crystal  system  functional  remark  result
α-cristobalite SiO₂(101) surface with 4.9 NH₂/nm²  band of the torsion of CH3 bonded to N (one mode per cell) at the reacting site after the step N-H* + Hf(NEtMe)4 → N-Hf(NEtMe)3* + HNEtMe, 1.6 nm² per periodic cell  DFT-PBEsol  not checked against measurements; one of several forms of this termination; the product may have lower forms; rough, from few k-points  infrared intensity (per cell, summed over both in-plane directions) 12 km/mol
clean Si(111)-2×2 with adatoms  band of the antisymmetric deformation of CH3 bonded to Si (2 modes per cell) at the reacting site after the step SiH3CH3(g) → SiH2CH3* + H* (at an adatom and the nearest rest atom (bare Si and bare Si)), 1.5 nm² per periodic cell  r²SCAN+rVV10  not checked against measurements; this method's intensities are noisy on Si and Ge, and weak ones by twofold or more; the product may have lower forms  infrared intensity (per cell, field normal to the surface) 0.5 km/mol
amorphous Al2O3 with 7.2 OH per nm²  band of the O-H stretch of hydrogen-bonded OH bonded to two Al (one mode per cell), 1.1 nm² cell  rev-vdW-DF2  not checked against measurements; one small patch, and a learned potential made the glass  infrared intensity (per cell, field normal to the surface) 61 km/mol
adsorbate-free Ru(0001)  band of the C-C stretch of CH bonded to two C and Ru (the 2nd highest in wavenumber of 4 such; one mode per cell) at the reacting site after the step aniline → NHPh* + H* (aniline dissociates at a bond to H), 1.0 nm² per periodic cell  DFT-PBEsol  not checked against measurements; the product may have lower forms  infrared intensity (per cell, field normal to the surface) 0.4 km/mol
AlN(10-10) surface with each top-layer Al capped by one NH₂ and each top-layer N by one H  band of the C-C stretch of CH3 bonded to C (mixed with the rock of CH3 bonded to C; one mode per cell) at the reacting site after the step N-H* + Hf(NEtMe)4 → N-Hf(NEtMe)3* + HNEtMe, 0.9 nm² per periodic cell  rev-vdW-DF2  not checked against measurements; the product may have lower forms  infrared intensity (per cell, field normal to the surface) 0.0 km/mol
bare monoclinic HfO2(-111)  band of the antisymmetric deformation of CH3 bonded to N (the lower in wavenumber of 2 such; 2 modes per cell) at the reacting site after the step SiMe3(NMe2) → SiMe3* + NMe2*, 1.3 nm² cell  DFT-PBEsol  not checked against measurements; the product may have lower forms  infrared intensity (per cell, field normal to the surface) 4.1 km/mol
β-Si₃N₄(0001) with surface densities of 6.0 nm⁻² for NH₂ and 6.0 nm⁻² for NH  band of the N-H stretch of weakly hydrogen-bonded NH bonded to two Si (2 modes per cell) at the reacting site before the step N-H* + MoCl5 → N-MoCl4* + HCl, 1.5 nm² per periodic cell  rev-vdW-DF2  not checked against measurements  infrared intensity (per cell, field normal to the surface) 25 km/mol
H-passivated Si₀.₅Ge₀.₅(100)-2×1 surface with one H atom per dimer atom  band of the antisymmetric N-C stretch of CH3 bonded to N (mixed with the skeletal bend at Hf bonded to three N and Si; rock of CH3 bonded to N; 3 modes per cell) at the reacting site after the step Si-H* + Hf(NMe2)4 → Si-Hf(NMe2)3* + HNMe2, 1.2 nm² per periodic cell  DFT-PBEsol  not checked against measurements; one random arrangement of the alloy; the product may have lower forms  infrared intensity (per cell, field normal to the surface) 9.8 km/mol